Computed values

LiInTe2 in P3m1, #156 by PET-OMat-S (machine-learned potential) => compression modulus 21 GPa
InBP2(11-20) in R3m, #160, 3.7 Å thick by MACE-MPA-0 (machine-learned potential) => surface energy γ 0.2 J/m2
LaCuGa3 in I4mm, #107, neutral antisite Ga on the Cu sublattice, 25-site supercell by DFT (r2SCAN) => mean outward relaxation of the nearest neighbours around the defect 0.111 Å, max. displacement of host atoms 0.135 Å
B6P in R-3m, #166 by DFT (PBE) => ΔEf -0.3 eV/atom [expt.: formation enthalpy -0.19204 eV/atom (298 K, from white phosphorus; uncertainty up to 25 kcal/mol; assumed Debye temperature used, vapour equilibrium)]
Nb in Im-3m, (001) surface, 11.6 Å film by optB86b-vdW => density of states within about 0.2 eV of the Fermi energy 1.318 states/eV per atom
InGaS2 in R3m, #160, two-dimensional (2D) nanosheet, 3-layer by r²SCAN+D4 (remark: doubtful) => electron affinity χ 5.0 eV
TlGaSSe in P-6m2, #187, substitutional Pb on the Ga site, x_Pb = 25% by rVV10 => calculated gap between the highest occupied and lowest unoccupied levels 0.000 eV
Cd2SeTe(11-20) in R3m, #160, 4.5 Å thick by DFT (PBE) => surface energy γ 0.2 J/m2
ScInN2 in R-3m, neutral In vacancy, 28-atom cell by mBJ => largest local magnetic moment (spin contribution) 0.381 Bohr magnetons
BiSbTe3 in R3m by PBE+D3(BJ) => ΔEf -0.2 eV/atom
InZrCN(110) in P4/mmm, #123, 4.6 Å thick by DFT (PBE) => mean nearest-neighbour distance 2.167 Å, distance between the top and bottom atomic planes of the slab 2.553 Å, shortest interatomic distance 2.018 Å
Cs4TeSe5 in Cm, #8 by DFT (PBE) => volume per atom 41 Å3/atom
Pt5InPb in P4/mmm, #123, neutral In-site vacancy, 28-atom supercell, referenced to the pure elements by PET-OMat-S (machine-learned potential) => energy of formation 2.3 eV
Hf2GeSiO8 in C2/m by DFT (r2SCAN) (remark: doubtful: it includes the strain energy of another functional's geometry) => ΔEf -3.0 eV/atom
CuBiOTe in P4/nmm, (100) surface, 6.0 Å film by DFT (r2SCAN) (remark: doubtful) => density of states within about 0.2 eV of the Fermi energy 0.135 states/eV per atom
MgGeN2(11-20) in P3m1, #156, 4.8 Å thick by DFT (PBEsol) => surface energy γ 1.4 J/m2